Calculated properties

| Compound | Symmetry | System | Method | Remark | Result |
|---|---|---|---|---|---|
| SnV₂O₆ | #15 | - | PET-OMat-S (machine-learned potential) | - | lowest optical phonon at the zone centre (negative if imaginary) 72.24 cm⁻¹ |
| Ta₃Tl₂S₆ | #155 | - | PET-MAD-S 1.6 (machine-learned potential) | - | lowest optical phonon at the zone centre (negative if imaginary) 28.83 cm⁻¹ |
| Zr₂MoGe₂Si₄ | #21 | - | PET-OMat-S (machine-learned potential) | - | lowest optical phonon at the zone centre (negative if imaginary) 109.2 cm⁻¹ |
| Co2AuSn | P4/mmm | - | DFT-LDA | - | lowest optical phonon at the zone centre (negative if imaginary) 95.31 cm⁻¹ |
| FePtCu₂ | #119 | - | DFT (PBEsol) | - | lowest optical phonon at the zone centre (negative if imaginary) 147.3 cm⁻¹ |
| Pb9Sb8S21 | C2/c | +3.38% shear strain between [100] and [010] | DFT (PBEsol) | - | lowest optical phonon at the zone centre (negative if imaginary) 11.24 cm⁻¹ |
| K2FeSe2 | Ibam | - | DFT (PBEsol) | - | lowest optical phonon at the zone centre (negative if imaginary) 57.18 cm⁻¹ |
| GaAsO₄ | #12 | - | CHGNet 0.3.0+D3(BJ) (machine-learned potential) | doubtful: it relaxed to a cell whose proportions differ from the given one's by over 8% | lowest optical phonon at the zone centre (negative if imaginary) 83.23 cm⁻¹ |
| TiPdNiGa | #216 | - | vdW-DF3-opt1 | - | lowest optical phonon at the zone centre (negative if imaginary) 90.58 cm⁻¹ |
| Pb₃Zn₂Te₅ | #166 | - | PET-OMat-S (machine-learned potential) | - | lowest optical phonon at the zone centre (negative if imaginary) -69.88 cm⁻¹ |
| NbS2 | - | sheet, +2% uniaxial strain in its plane, at right angles to a shortest lattice vector, other dimensions held | GFN1-xTB (tight binding) | - | lowest optical phonon at the zone centre (negative if imaginary) 104.0 cm⁻¹ |
| C5H4N2O2 | P21/m | at 3 GPa | rVV10 | - | lowest optical phonon at the zone centre (negative if imaginary) 54.68 cm⁻¹ |
| Nb5C4N | R-3m | - | DFT (PBEsol) | - | lowest optical phonon at the zone centre (negative if imaginary) 106.0 cm⁻¹ |
| VMo2Si3C6 | P3m1 | - | PET-OMat-S (machine-learned potential) | - | lowest optical phonon at the zone centre (negative if imaginary) 58.28 cm⁻¹ |
| Pt₃Cu₅ | #65 | - | EAM (force field) | - | lowest optical phonon at the zone centre (negative if imaginary) 62.60 cm⁻¹ |
| RhCu₂Al₃ | #164 | - | BEEF-vdW | - | lowest optical phonon at the zone centre (negative if imaginary) 111.1 cm⁻¹ |
| AuBSe₂ | #122 | - | PET-OMat-S (machine-learned potential) | - | lowest optical phonon at the zone centre (negative if imaginary) -30.63 cm⁻¹ |
| Cl | #64 | at 3 GPa | PET-OMAD-S+D3(BJ) (machine-learned potential) | - | lowest optical phonon at the zone centre (negative if imaginary) 36.09 cm⁻¹ |
| NaCd₂AlTe₄ | #121 | - | DFT (PBEsol) | - | lowest optical phonon at the zone centre (negative if imaginary) 29.68 cm⁻¹ |
| TiMo₂Ru₃ | #187 | - | SevenNet-0 (machine-learned potential) | - | lowest optical phonon at the zone centre (negative if imaginary) -54.62 cm⁻¹ |
| Fe₄CoSn₄ | #87 | - | MACE-MPA-0 (machine-learned potential) | - | lowest optical phonon at the zone centre (negative if imaginary) 62.33 cm⁻¹ |
| YWF₆ | #225 | - | PET-MAD-S 1.6 (machine-learned potential) | - | lowest optical phonon at the zone centre (negative if imaginary) 83.28 cm⁻¹ |
| Mg4ZnSe5 | R-3m | - | SevenNet-l3i5 (machine-learned potential) | - | lowest optical phonon at the zone centre (negative if imaginary) 28.48 cm⁻¹ |
| Mn2FeAl | Fm-3m | - | PET-OMat-S (machine-learned potential) | not the ground state | lowest optical phonon at the zone centre (negative if imaginary) 224.2 cm⁻¹ |
| Ga4AlAs5 | I-4 | +1.5% biaxial strain in the (001) plane, other dimensions held | DFT (PBEsol) | - | lowest optical phonon at the zone centre (negative if imaginary) 86.26 cm⁻¹ |
| AlB2-type WB₂ | - | - | BLYP | - | lowest optical phonon at the zone centre (negative if imaginary) 132.5 cm⁻¹ |
| Ba4Ta2O9 | P63/m | -1.2% uniaxial strain along [1-100] | r2SCAN meta-GGA | - | lowest optical phonon at the zone centre (negative if imaginary) 37.39 cm⁻¹; mean electronic relative permittivity 3.636; long-wavelength refractive index (mean over directions) 1.907 |
| CrWFe10 | Cm | - | PET-OMat-S (machine-learned potential) | - | lowest optical phonon at the zone centre (negative if imaginary) 84.88 cm⁻¹ |
| SnSi₃Bi₄S₄ | #1 | - | PET-OMat-S+D3(BJ) (machine-learned potential) | - | lowest optical phonon at the zone centre (negative if imaginary) 33.38 cm⁻¹ |
| TiSnN₂H₂ | #99 | - | DFT (PBEsol) | - | lowest optical phonon at the zone centre (negative if imaginary) -596.5 cm⁻¹ |
| HfTe₂I₂ | #2 | - | PET-MAD-S 1.6+D3(BJ) (machine-learned potential) | - | lowest optical phonon at the zone centre (negative if imaginary) 45.81 cm⁻¹ |
| MgGa₂SnO₆ | #164 | - | MACE-MPA-0+D3(BJ) (machine-learned potential) | - | lowest optical phonon at the zone centre (negative if imaginary) 31.12 cm⁻¹ |